Computed values

[r2SCAN+rVV10] potassium thiogallate (KGaS₂) [I-42d]: total magnetic moment per atom = 0.00 Bohr magnetons per atom
[DFT-r2SCAN] Be(BF₄)F [P31c]: static dielectric constant = 2.7
[DFT-PBE] MgAgAs-type ErNiSb: enthalpy of formation = -0.90 eV atom⁻¹
[DFT-r2SCAN] lanthanum manganese nitride La₂Mn₃N₄ [P-1]: total magnetic moment per atom = 0.00 Bohr magnetons per atom
[r2SCAN+rVV10] strontium nickel oxide SrNi₃O₆ [R3]: mean atomic volume = 10.2 Å³/atom
[DFT-PBE] Li-Zn-Al compound Li₂ZnAl [F-43m]: enthalpy of formation = -0.23 eV atom⁻¹
[r2SCAN+rVV10] Cu₃PTe₄ [I-42m]: enthalpy of formation = -0.02 eV atom⁻¹
[r2SCAN+U] MnNb2O6 [R3]: enthalpy of formation = -2.78 eV atom⁻¹